First-principles data

Compound	System	Theory	Remark	Result
gas-phase reaction TeBr → Te + Br	-	ωB97M(2)//PBE0-D3(BJ)	spin-orbit coupling is treated only roughly	bond dissociation enthalpy at 298 K 218.8 kJ mol⁻¹
gas-phase reaction RuH2(PF3)4 → RuH2(PF3)3 + PF3	-	CCSD(T)//PBE0-D3(BJ)	-	bond dissociation enthalpy at 298 K 191.3 kJ mol⁻¹
gas-phase reaction AlF3(OMe2) → AlF3 + Me2O	-	PBE0-D3(BJ)	this method missed its lab check	bond dissociation enthalpy at 298 K 143.4 kJ mol⁻¹; reaction entropy at a temperature of 298 K and a pressure of 1 bar 145 J/(mol K)
the gas-phase reaction GeH3F → GeH3 + F	-	r2SCAN-D4//PBE0-D3(BJ)	-	bond dissociation enthalpy at 298 K 513.7 kJ mol⁻¹
gas-phase reaction ZnMe(Me-amd) → ZnMe + Me-amd	Me-amd: N,N'-dimethylacetamidinato	ωB97M(2)//PBE0-D3(BJ)	not checked against measurements	bond dissociation enthalpy at 298 K 367.0 kJ mol⁻¹
gas-phase reaction MoBr4 → MoBr3 + Br	-	CCSD(T)//PBE0-D3(BJ)	-	bond dissociation enthalpy at 298 K 270.9 kJ mol⁻¹
gas-phase reaction PtI2 → PtI + I	-	ωB97M-V//PBE0-D3(BJ)	not checked against measurements; spin-orbit coupling is treated only roughly; the program warned about an electronic state	bond dissociation enthalpy at 298 K 206.2 kJ mol⁻¹; G(products) − G(reactants) at 298 K and 1 bar 166 kJ mol⁻¹; G(products) − G(reactants) at 500 K and 1 bar 136 kJ mol⁻¹; G(products) − G(reactants) at 700 K and 1 bar 106 kJ mol⁻¹
gas-phase reaction GaEt2 → GaEt + Et	-	r2SCAN-D4//PBE0-D3(BJ)	not checked against measurements	bond dissociation enthalpy at 298 K 124.8 kJ mol⁻¹